DFT results

With RPBE on r2SCAN geometries, we obtain for dissolved Y in MoN [Pnma] (rich limits set by the pure elements or spontaneous vacancies, ignoring other compounds) (remark: the same calculation in r2SCAN missed its lab check; the perfect host can distort, which makes this less sure; this route is in doubt) an equilibrium E_a for Mo-vacancy-assisted diffusion from the ground-state site, Mo-rich of 2.93 eV and an equilibrium activation energy for diffusion by the Mo vacancy mechanism, relative to its most stable site (N-rich limit) of 2.49 eV.

Calculations on one impact of a neutral 25 eV Ar atom on H-terminated Si(100)-(2×1) with 6.8 H per nm² replaced by F (normal incidence, aimed 0.1 Å from the highest Si atom, on a line passing 0.59 Å from an F 1.5 Å above the top and 0.10 Å from an Si at the top, slab at 0 K, at the moment of greatest force on the projectile) with DFT (r2SCAN) (remark: not checked against measurements; one trajectory, not a mean) yield a potential energy change ΔE_pot from the resting slab and far-off projectile of 8.52 eV.

With HSE06-D3//r2SCAN+rVV10, we obtain for Ta(NtBu)(NEt2)3 adsorbed on bare β-Ga2O3(010) (0.49 intact molecules per nm²) (remark: not checked against measurements; the surface is metastable, as it has a lower form) an electronic adsorption energy ΔE_ads, exothermic negative of -4.03 eV.

Calculations on the band of the bend of OH bonded to two Hf (the higher in wavenumber of 2 such; 2 modes per cell) at the reacting site before the step O-H* + SiH3(NSi2H6) → O-SiH3* + disilazane on hydroxylated m-HfO2(-111) with 2.3 terminal and 2.3 bridging OH groups per nm² (1.3 nm² supercell) with DFT (PBEsol) (remark: not checked against measurements) yield an absolute IR intensity A per cell (E-field perpendicular to the surface) of 0.7 km/mol.

Calculations on an O dopant on an As site adjacent to a S dopant on an As site in zinc blende GaAs (charge +1, spin 1/2, about Cs symmetry, nucleus: As with 4 Ga at 2.44 to 2.48 Å, 2.48 Å from the atom with the most spin, mean of 2 alike) with DD-PBE0 on HSE06 geometries (remark: this charge is never the stable one; the isotropic part lacks core polarization) yield a ⁷⁵As isotropic hyperfine coupling constant a_iso of 105 MHz and a ⁷⁵As anisotropic hyperfine constant b (A∥ = a + 2b) of 27.8 MHz.

With PBEsol + non-self-consistent spin-orbit coupling on rescaled r2SCAN geometries, we obtain for a freestanding 1.09-nm-diameter nanowire oriented along the [110] direction of Nb [Im-3m] (24 atoms per unit cell, T = 300 K, transport along the wire axis) (remark: not checked against measurements; functionals differ widely on its moments) an electrical conductivity normalized to the bulk value for the same constant relaxation time of 0.295.

With HSE06 on r2SCAN geometries, we obtain for a Zn atom (bonded to 4 O and 1 H; to 4 O without the defect; 1.86 Å from the defect) at interstitial H (charge -1; as H on metal; nearest metals Ga at 1.7 Å, Zn at 1.9 Å, Zn at 2.6 Å, Ga at 3.1 Å and Ga at 3.3 Å) in amorphous In-Ga-Zn oxide (In:Ga:Zn = 1:4:1) (remark: such values missed their lab check; a learned potential made the glass; usually not the lowest form at this charge) a ⁶⁷Zn C_Q of -21.7 MHz.

Calculations on Fe diffusion by exchange with a vacancy in TiSi2 [Cmcm] (replacing titanium, paired with a titanium vacancy, with a < c < b) with optB86b-vdW on r2SCAN geometries (remark: not checked against measurements; an upper bound; activation energies built on it missed their lab check) yield a migration barrier E_m (∥ [100]) of 3.77 eV, an upper bound on E_m for in-plane migration in (010) of 4.18 eV and a maximum saddle-point energy of the dopant-moving jumps, with the lowest dopant–vacancy pair as zero of 2.76 eV.

With PBE0-D3(BJ) on r2SCAN+rVV10 geometries, we obtain for the reaction Al-O + NH3 → Al-NH2 + H-O of one molecule with one Al-O bond in Al3O3N with an amorphous structure (attack on Al bonded to 4 O and 1 N, at one 1.98 Å bond chosen for a low-energy TS, the leaving O linking 3 Al with angles of 89° and 138° to that bond) (remark: a learned potential made the glass; the attacked bond doesn't fully break; a higher saddle may lie on the way) a calculated transition-state band gap at Γ of 5.61 eV.

With RPBE//rev-vdW-DF2, we obtain for Pt(CH3)2(CO)2_ads on platinum (111) (remark: the same calculation in rev-vdW-DF2 missed its lab check on binding energies) a G_ads (harmonic), 10 Pa, 200 °C of 0.33 eV, a G_ads (harmonic), 10 Pa, 300 °C of 0.61 eV and a G_ads (harmonic), 10 Pa, 400 °C of 0.90 eV.

With r2SCAN+rVV10, we obtain for an N atom (in a molecule with no bond to the surface; bonded to 2 H and N; accepting an H bond from O) of intact adsorbed MeNHNH2 on α-cristobalite SiO2(101) with 4.9 single silanols per nm² (coverage 0.61 per nm²) a shortest N–H bond length of 1.01 Å, a maximum N–H bond length of 1.02 Å, a d(N–N) of 1.43 Å, a H-bond distance as acceptor, measured to the H on the donor O of 1.73 Å and a height relative to the topmost heavy atom of the surface before adsorption of 1.7 Å.

Calculations on N-vacancy defect near the interface between Al2SiO5 and GaN(0001) (6.1 Å into GaN from interface 2, N-polarity (000-1) face of GaN touching Al2SiO5, 4 bonds to Ga) with TASK (remark: one site in one model; a metastable level in HSE06; not converged with the cell's size; an unsure charge correction; the same calculation in HSE06 missed its lab check) yield an E_t − E_v (+3/+2), GaN of 0.53 eV.